{"compound": "the gas-phase reaction Si(CH3)3(OCH3) + Si(O)(OSiH3)3 → Si(CH2)(CH3)2(OCH3) + Si(OH)(OSiH3)3", "system": "second reactant: a molecular model of a non-bridging oxygen, which is an Si-O radical; surface modeled: silica", "method": "transition-state theory with Eckart tunneling on ωB97M-V//ωB97X-D3(BJ)", "remark": "not checked against measurements; overstated, as the saddle lies below the reactants", "log10 of the reaction probability per collision (100 °C, high-pressure limit)": -5.4, "log10 of the reaction probability per collision (200 °C, high-pressure limit)": -6.0, "log10 of the reaction probability per collision (300 °C, high-pressure limit)": -6.4, "log10 of the reaction probability per collision (400 °C, high-pressure limit)": -6.6}
{"compound": "amorphous Si₃N₄ film surface with NH₂ and NH site densities of 4.3 and 4.3 nm⁻², respectively", "system": "reaction N-H* + Hf(NEtMe)4 → N-Hf(NEtMe)3* + HNEtMe (Hf(NEtMe)4 = tetrakis(ethylmethylamido)hafnium) at a full inhibitor layer of acetic acid (bound by AcOH + NH2* → C2H3O2* + NH3; 4.3 per nm²), less one molecule per cell,, surface cell area 1.16 nm², p = 10 Pa", "method": "transition-state theory on rev-vdW-DF2//r2SCAN+rVV10", "remark": "not checked against measurements; its edge-sharing tetrahedra may be unusually reactive; one patch of a glass that a learned potential made; the slab has a lower form; with estimated vibrations", "log10 of the reaction probability per collision (250 °C)": -12.9}
{"compound": "gas-phase oxidative addition Rh(C2H4)2(acac) + H2 → RhH2(C2H4)2(acac)", "system": "acac: acetylacetonate", "method": "transition-state theory with Eckart tunneling on ωB97M-V//ωB97X-D3(BJ)", "remark": "this method missed its lab check on rates; may be far slower at low pressure", "log10 of the reaction probability per collision (100 °C, high-pressure limit)": -13.0, "log10 of the reaction probability per collision (200 °C, high-pressure limit)": -10.8, "log10 of the reaction probability per collision (300 °C, high-pressure limit)": -9.4, "log10 of the reaction probability per collision (400 °C, high-pressure limit)": -8.5}
{"compound": "amorphous TiO₂ with 4.1 OH per 100 Å² of surface", "system": "reaction [C2H5O]* + MoO2Cl2 → Cl* + [C2H5O]MoO2Cl at a full inhibitor layer of ethanol (bound by EtOH + OH* → C2H5O* + H2O; 4.1 per nm²), surface cell area 1.46 nm², p = 10 Pa", "method": "transition-state theory on ωB97M-V//r2SCAN+rVV10", "remark": "not checked against measurements; no saddle was found; one patch of a glass that a learned potential made; the products lie above the transition state; with estimated vibrations", "log10 of the reaction probability per collision (400 °C)": -0.1}
{"compound": "clean (110) surface of tungsten", "system": "reaction HfCp(NMe2)3 → C11H22HfN3* + H* (by C-H scission; HfCp(NMe2)3 = (cyclopentadienyl)tris(dimethylamido)hafnium) at a full inhibitor layer of CF3COOH (bound by CF3COOH → C2OF3* + O* + ½ H2; 3.4 per nm²), less one molecule per cell,, surface cell area 1.48 nm², p = 10 Pa", "method": "transition-state theory on optB88-vdW//r2SCAN+rVV10", "remark": "not checked against measurements; with estimated vibrations", "log10 of the reaction probability per collision (250 °C)": 0.0}
{"compound": "TiN (100), bare", "system": "reaction MoCp2H2 → MoH2(C5H5)* + C5H5* (MoCp2H2 = bis(cyclopentadienyl)dihydridomolybdenum) at a full inhibitor layer of aniline (bound by aniline → C6H6N* + ½ H2; 4.5 per nm²), surface cell area 1.78 nm², p = 10 Pa", "method": "transition-state theory on r2SCAN+rVV10", "remark": "not checked against measurements; from a constrained structure, not a true saddle; the inhibitors move aside, over an unknown barrier; with estimated vibrations", "log10 of the reaction probability per collision (250 °C)": -43.3}
{"compound": "native copper oxide modeled as Cu₂O(100) with 5.6 bridging OH nm⁻²", "system": "reaction O-H* + Hf(NEtMe)4 → O-Hf(NEtMe)3* + HNEtMe (Hf(NEtMe)4 = tetrakis(ethylmethylamido)hafnium), surface cell area 1.43 nm², p = 10 Pa", "method": "transition-state theory on rev-vdW-DF2//r2SCAN+rVV10", "remark": "this method missed its lab check on sticking probabilities; an upper limit; no saddle was found", "log10 of the reaction probability per collision (250 °C)": 0.0}
{"compound": "TaCl₅ + CH₃OH → Ta(CH₃O)Cl₄ + HCl (gas-phase protonolysis)", "method": "transition-state theory with Eckart tunneling on ωB97M-V//ωB97X-D3(BJ)", "remark": "this method missed its lab check on rates; overstated, as the saddle lies below the reactants", "log10 of the reaction probability per collision (100 °C, high-pressure limit)": -3.2, "log10 of the reaction probability per collision (200 °C, high-pressure limit)": -3.5, "log10 of the reaction probability per collision (300 °C, high-pressure limit)": -3.7, "log10 of the reaction probability per collision (400 °C, high-pressure limit)": -3.8}